Compound  Case  Method  Remark  Result
amorphous In-Ga-Zn-O (In:Ga:Zn = 4:1:1)  12 Ga atoms, quenched structure 7, no defects  LAK on r2SCAN geometries  such values missed their lab check; a learned potential made the glass  mean absolute ⁷¹Ga quadrupolar coupling constant C_Q over all sites 15.7 MHz; ⁷¹Ga QCC C_Q (mean magnitude over the 9 atoms with oxygen coordination number 4) 15.3 MHz; ⁷¹Ga QCC C_Q (mean magnitude over the 3 atoms with oxygen coordination number 5) 17.0 MHz
amorphous In-Ga-Zn oxide (In:Ga:Zn = 2:3:1)  36 Ga atoms, defect-free, quenched sample 6  r2SCAN with semicore states  such values missed their lab check; a learned potential made the glass  mean absolute ⁷¹Ga quadrupolar coupling constant C_Q over all sites 18.9 MHz; ⁷¹Ga QCC C_Q (mean magnitude over the 23 atoms with oxygen coordination number 4) 20.2 MHz; ⁷¹Ga QCC C_Q (mean magnitude over the 13 atoms with oxygen coordination number 5) 16.7 MHz